First-principles data

ωB97M-V//ωB97X-D3(BJ) predicts that the gas-phase protolysis Rh(C2H4)2(acac) + N2H4 → Rh(NH2NH)(C2H4)2 + Hacac (Hacac: acetylacetone (enol), acac: acetylacetonate) has a Eckart tunneling factor at the highest transition state (100 °C) of 1, a Eckart tunneling factor at the highest transition state (200 °C) of 1, a Eckart tunneling factor at the highest transition state (300 °C) of 1 and a Eckart tunneling factor at the highest transition state (400 °C) of 1. ωB97M-V//ωB97X-D3(BJ) predicts that the gas-phase ligand-exchange reaction SiHCl3 + SiF4 → SiHCl2F + SiClF3 has a Eckart tunneling factor at the highest transition state (100 °C) of 1, a Eckart tunneling factor at the highest transition state (200 °C) of 1, a Eckart tunneling factor at the highest transition state (300 °C) of 1 and a Eckart tunneling factor at the highest transition state (400 °C) of 1. ωB97M-V//ωB97X-D3(BJ) predicts that the vapor-phase exchange reaction of RhF6 with SiH3N(CH3)2 yielding Rh(N(CH3)2)F5 and SiH3F has a Eckart tunneling factor at the highest transition state (100 °C, quartet path) of 1, a Eckart tunneling factor at the highest transition state (200 °C, quartet path) of 1, a Eckart tunneling factor at the highest transition state (300 °C, quartet path) of 1 and a Eckart tunneling factor at the highest transition state (400 °C, quartet path) of 1. ωB97M-V//ωB97X-D3(BJ) predicts that the gas-phase abstraction Rh(Me-amd)(CO)2 + Br → Rh(CH3NC(CH2)NCH3)(CO)2 + HBr (Me-amd: N,N'-dimethylacetamidinate) has a Eckart tunneling factor at the highest transition state (100 °C) of 1.1, a Eckart tunneling factor at the highest transition state (200 °C) of 1.1, a Eckart tunneling factor at the highest transition state (300 °C) of 1.1 and a Eckart tunneling factor at the highest transition state (400 °C) of 1. ωB97M-V//ωB97X-D3(BJ) gives the gas-phase reaction MoCp2 + Si(OH)(CH3)(OSiH3)2 → MoH(OSi(CH3)(OSiH3)2)Cp2 (second reactant: a molecular model of a silanol beside a methyl; surface modeled: a low-k organosilicate) a Eckart tunneling factor at the highest transition state (100 °C, singlet path) of 3, a Eckart tunneling factor at the highest transition state (200 °C, singlet path) of 1.9, a Eckart tunneling factor at the highest transition state (300 °C, singlet path) of 1.6 and a Eckart tunneling factor at the highest transition state (400 °C, singlet path) of 1.4. ωB97M-V//ωB97X-D3(BJ) predicts that Cu(acac)2(g) + Cl(g) → Cu(CH3C(O)CHC(CH2)O)(acac)(g) + HCl(g) (acac: acetylacetonate) has a Eckart tunneling factor at the highest transition state (100 °C) of 1, a Eckart tunneling factor at the highest transition state (200 °C) of 1, a Eckart tunneling factor at the highest transition state (300 °C) of 1 and a Eckart tunneling factor at the highest transition state (400 °C) of 1. ωB97M-V//ωB97X-D3(BJ) predicts that the gas-phase formation of Ru(OOH)Cl3 and HCl from RuCl4 and H2O2 by protonolysis (remark: spin-contaminated) has a Eckart tunneling factor at the highest transition state (100 °C) of 1.8, a Eckart tunneling factor at the highest transition state (200 °C) of 1.4, a Eckart tunneling factor at the highest transition state (300 °C) of 1.3 and a Eckart tunneling factor at the highest transition state (400 °C) of 1.2. ωB97M-V//ωB97X-D3(BJ) (ωB97X-V for some structures) predicts that the gas-phase ligand-exchange reaction WHBr4 + SiH4 → WH2Br3 + SiH3Br has a Eckart tunneling factor at the highest transition state (100 °C) of 1, a Eckart tunneling factor at the highest transition state (200 °C) of 1, a Eckart tunneling factor at the highest transition state (300 °C) of 1 and a Eckart tunneling factor at the highest transition state (400 °C) of 1. ωB97M-V//ωB97X-D3(BJ) gives the gas-phase protolysis WH(CH3)5 + H2 → WH2(CH3)4 + CH4 a Eckart tunneling factor at the highest transition state (100 °C) of 1.4, a Eckart tunneling factor at the highest transition state (200 °C) of 1.2, a Eckart tunneling factor at the highest transition state (300 °C) of 1.1 and a Eckart tunneling factor at the highest transition state (400 °C) of 1.1. ωB97M-V//ωB97X-D3(BJ) predicts that the gas-phase formation of Ti(NH2)2Br2 and HBr from Ti(NH2)Br3 and NH3 by protonolysis has a Eckart tunneling factor at the highest transition state (100 °C) of 1, a Eckart tunneling factor at the highest transition state (200 °C) of 1, a Eckart tunneling factor at the highest transition state (300 °C) of 1 and a Eckart tunneling factor at the highest transition state (400 °C) of 1. ωB97M-V//ωB97X-D3(BJ) (ωB97X-V for some structures) predicts that the gas-phase silylation Ni(tmeda)Cl2 + SiHCl3 → Ni(SiCl3)(tmeda)Cl + HCl (tmeda: tetramethylethylenediamine) has a Eckart tunneling factor at the highest transition state (100 °C) of 1, a Eckart tunneling factor at the highest transition state (200 °C) of 1, a Eckart tunneling factor at the highest transition state (300 °C) of 1 and a Eckart tunneling factor at the highest transition state (400 °C) of 1. ωB97M-V//ωB97X-D3(BJ) predicts that the gas-phase conversion of ZnCl2 to Zn(SiCl3)Cl via silylation by Si2Cl6 with release of SiCl4 has a Eckart tunneling factor at the highest transition state (100 °C) of 1, a Eckart tunneling factor at the highest transition state (200 °C) of 1, a Eckart tunneling factor at the highest transition state (300 °C) of 1 and a Eckart tunneling factor at the highest transition state (400 °C) of 1. ωB97M-V//ωB97X-D3(BJ) predicts that the gas-phase ligand exchange AlF3 + Si(CH3)3(N(CH3)2) → Al(N(CH3)2)F2 + SiF(CH3)3 has a Eckart tunneling factor at the highest transition state (100 °C) of 1, a Eckart tunneling factor at the highest transition state (200 °C) of 1, a Eckart tunneling factor at the highest transition state (300 °C) of 1 and a Eckart tunneling factor at the highest transition state (400 °C) of 1. ωB97M-V//ωB97X-D3(BJ) predicts that the gas-phase ligand exchange W((CH3)3CN)2(N(CH3)2)2 + BH3 → WH((CH3)3CN)2(N(CH3)2) + BH2N(CH3)2 has a Eckart tunneling factor at the highest transition state (100 °C) of 1, a Eckart tunneling factor at the highest transition state (200 °C) of 1, a Eckart tunneling factor at the highest transition state (300 °C) of 1 and a Eckart tunneling factor at the highest transition state (400 °C) of 1. ωB97M-V//ωB97X-D3(BJ) predicts that the gas-phase protolysis Ir(EtCp)(CO)2 + HCl → IrCl(CO)2 + EtCpH (EtCpH: 1-ethylcyclopentadiene) has a Eckart tunneling factor at the highest transition state (100 °C) of 1.9, a Eckart tunneling factor at the highest transition state (200 °C) of 1.5, a Eckart tunneling factor at the highest transition state (300 °C) of 1.3 and a Eckart tunneling factor at the highest transition state (400 °C) of 1.2. ωB97M-V//ωB97X-D3(BJ) gives the addition reaction WOF4 + H2S → W(OH)(SH)F4 in the gas phase a Eckart tunneling factor at the highest transition state (100 °C) of 4.1, a Eckart tunneling factor at the highest transition state (200 °C) of 2.3, a Eckart tunneling factor at the highest transition state (300 °C) of 1.7 and a Eckart tunneling factor at the highest transition state (400 °C) of 1.5. ωB97M-V//ωB97X-D3(BJ) (ωB97X-V for some structures) gives the gas-phase silylation MoOF4 + SiHCl3 → MoO(SiCl3)F3 + HF a Eckart tunneling factor at the highest transition state (100 °C) of 3.2, a Eckart tunneling factor at the highest transition state (200 °C) of 2, a Eckart tunneling factor at the highest transition state (300 °C) of 1.6 and a Eckart tunneling factor at the highest transition state (400 °C) of 1.4. ωB97M-V//ωB97X-D3(BJ) predicts that the gas-phase silylation Ta(N(CH3)2)5 + Si2H6 → Ta(N(CH3)2)4(SiH3) + SiH3N(CH3)2 has a Eckart tunneling factor at the highest transition state (100 °C) of 1, a Eckart tunneling factor at the highest transition state (200 °C) of 1, a Eckart tunneling factor at the highest transition state (300 °C) of 1 and a Eckart tunneling factor at the highest transition state (400 °C) of 1. ωB97M-V//ωB97X-D3(BJ) predicts that the gas-phase formation of WBr3F2 and HBr from WBr4F and HF by protonolysis has a Eckart tunneling factor at the highest transition state (100 °C) of 1.3, a Eckart tunneling factor at the highest transition state (200 °C) of 1.2, a Eckart tunneling factor at the highest transition state (300 °C) of 1.1 and a Eckart tunneling factor at the highest transition state (400 °C) of 1.1. ωB97M-V//ωB97X-D3(BJ) predicts that the gas-phase ligand exchange Ti(N(CH3)2)2Cl2 + SiH3N(CH3)2 → Ti(N(CH3)2)3Cl + SiH3Cl has a Eckart tunneling factor at the highest transition state (100 °C) of 1, a Eckart tunneling factor at the highest transition state (200 °C) of 1, a Eckart tunneling factor at the highest transition state (300 °C) of 1 and a Eckart tunneling factor at the highest transition state (400 °C) of 1. ωB97M-V//ωB97X-D3(BJ) predicts that the gas-phase oxidative addition Rh(CH2CHCH2)(CO) + SiH2Cl2 → Rh(CH2CHCH2)(SiH2Cl)Cl(CO) has a Eckart tunneling factor at the highest transition state (100 °C) of 1, a Eckart tunneling factor at the highest transition state (200 °C) of 1, a Eckart tunneling factor at the highest transition state (300 °C) of 1 and a Eckart tunneling factor at the highest transition state (400 °C) of 1. ωB97M-V//ωB97X-D3(BJ) (ωB97X-V for some structures) gives the gas-phase reaction MoOCl4 + Si(OCH3)(OSiH3)3 → Mo(OSi(OSiH3)3)(CH3O)Cl4 (second reactant: a molecular model of a methoxy group; surface modeled: silica) a Eckart tunneling factor at the highest transition state (100 °C) of 1, a Eckart tunneling factor at the highest transition state (200 °C) of 1, a Eckart tunneling factor at the highest transition state (300 °C) of 1 and a Eckart tunneling factor at the highest transition state (400 °C) of 1. ωB97M-V//ωB97X-D3(BJ) predicts that the gas-phase oxidative addition of Si2H6 to the N,N'-dimethylacetamidinate complex Rh(Me-amd)(CO)2, forming Rh(Me-amd)(SiH3)2(CO)2 (Me-amd: N,N'-dimethylacetamidinate) has a Eckart tunneling factor at the highest transition state (100 °C) of 1, a Eckart tunneling factor at the highest transition state (200 °C) of 1, a Eckart tunneling factor at the highest transition state (300 °C) of 1 and a Eckart tunneling factor at the highest transition state (400 °C) of 1. ωB97M-V//ωB97X-D3(BJ) gives the gas-phase formation of MoClF3 and HCl from MoCl2F2 and HF by protonolysis a Eckart tunneling factor at the highest transition state (100 °C) of 1, a Eckart tunneling factor at the highest transition state (200 °C) of 1, a Eckart tunneling factor at the highest transition state (300 °C) of 1 and a Eckart tunneling factor at the highest transition state (400 °C) of 1. ωB97M-V//ωB97X-D3(BJ) predicts that the protolysis reaction RhF6(g) + CH3CH(CH3)OH(g) → Rh(CH3CH(CH3)O)F5(g) + HF(g) has a Eckart tunneling factor at the highest transition state (100 °C, quartet path) of 1, a Eckart tunneling factor at the highest transition state (200 °C, quartet path) of 1, a Eckart tunneling factor at the highest transition state (300 °C, quartet path) of 1 and a Eckart tunneling factor at the highest transition state (400 °C, quartet path) of 1. ωB97M-V//ωB97X-D3(BJ) gives the gas-phase protolysis TiBr4 + CH3CH2OH → Ti(CH3CH2O)Br3 + HBr a Eckart tunneling factor at the highest transition state (100 °C) of 1.6, a Eckart tunneling factor at the highest transition state (200 °C) of 1.3, a Eckart tunneling factor at the highest transition state (300 °C) of 1.2 and a Eckart tunneling factor at the highest transition state (400 °C) of 1.2. ωB97M-V//ωB97X-D3(BJ) gives the oxidative addition Mo(C6H6)(CO)2(g) + SiH2Cl2(g) → Mo(SiH2Cl)(C6H6)Cl(CO)2(g) a Eckart tunneling factor at the highest transition state (100 °C) of 1, a Eckart tunneling factor at the highest transition state (200 °C) of 1, a Eckart tunneling factor at the highest transition state (300 °C) of 1 and a Eckart tunneling factor at the highest transition state (400 °C) of 1. ωB97M-V//ωB97X-D3(BJ) gives gas-phase abstraction from SiH3N(CH3)2 by NH2 to form SiH3N(CH2)(CH3) and NH3 a Eckart tunneling factor at the highest transition state (100 °C) of 3.1, a Eckart tunneling factor at the highest transition state (200 °C) of 2.1, a Eckart tunneling factor at the highest transition state (300 °C) of 1.6 and a Eckart tunneling factor at the highest transition state (400 °C) of 1.4. ωB97M-V//ωB97X-D3(BJ) predicts that the gas-phase Rh(hfac)(CO) + CH3CH2I oxidative addition yielding Rh(C2H5)(hfac)I(CO) (hfac: hexafluoroacetylacetonate) has a Eckart tunneling factor at the highest transition state (100 °C) of 1, a Eckart tunneling factor at the highest transition state (200 °C) of 1, a Eckart tunneling factor at the highest transition state (300 °C) of 1 and a Eckart tunneling factor at the highest transition state (400 °C) of 1.